First-principles data

[rev-vdW-DF2] CH3CNCH3 on Al-terminated θ-CuAl2(001): closest C(ads)–Al(surf) contact = 2.05 angstrom, closest N(ads)–Al(surf) contact = 1.87 angstrom, d(C–C) in the adsorbate = 1.52 angstrom, length of the longest C-N bond within the adsorbed species = 1.45 angstrom
[rev-vdW-DF2] C2H5/Al3Sc(111) adsorption system (Al/Sc-terminated, 13.8 Al/nm² preadsorbed), supercell area of 1.16 nm²: closest C(ads)–Al(surf) contact = 2.04 angstrom, d_C–H of the adsorbed species = 1.10 angstrom, d(C–C) in the adsorbate = 1.53 angstrom
[rev-vdW-DF2] ring-C6 adsorbed on Al-terminated RuAl(100), ring-C6: a ring of bare carbon atoms: closest C(ads)–Al(surf) contact = 2.07 angstrom, closest C(ads)–Ru(surf) contact = 2.23 angstrom, longest C-C bond length in the adsorbate = 1.49 angstrom
[rev-vdW-DF2] cyclo[C(CCH3)CHCHCHCH] adsorbed on Al/Ni-terminated NiAl(110): closest C(ads)–Al(surf) contact = 2.02 angstrom, closest C(ads)–Ni(surf) contact = 2.11 angstrom, longest C-C bond length in the adsorbate = 1.53 angstrom
[r2SCAN+rVV10] C2H4 on an a-Al2O3 slab with a surface density of 7.2 F per nm², intact molecule, surface coverage 0.90 nm^-2 (remark: one small patch, and a learned potential made the glass; the surface is metastable, as it has a lower form): shortest bond length between an C atom of the adsorbate and an Al atom of the surface = 2.55 angstrom, largest change in C-C bond length on adsorption = 0.012 angstrom, maximum change in C–H bond length upon adsorption = 0.002 angstrom